Computed values

compound	space group	system	experiment	functional	formation energy [eV per atom]
K4Os2TaNbO12	I41/amd	-	-	r²SCAN+rVV10	-2.22
ordered CsSr₀.₅Ca₀.₅Cl₃	Fm3̄m	-	-	r²SCAN+rVV10	-2.69
LiHfIrPb intermetallic	F4̄3m	-	-	r²SCAN	-0.55
hafnium tin oxide (HfSnO₄)	I4₁/a	-	-	r²SCANh	-2.76
valentinite (antimony(III) oxide)	-	NM calculation	Sb2O3 (valentinite, Pccn): formation enthalpy -708.6 kJ/mol (298.15 K)	r²SCAN+rVV10	-1.45
gadolinium thallium nitride (Gd₂TlN)	P6₃/mmc	-	-	r²SCAN	-1.08
lithium gallium selenide (Li₅GaSe₄)	P4̄2m	-	-	HSEsol	-1.22
Ag2NiF6	P21/c	-	-	r²SCAN	-1.61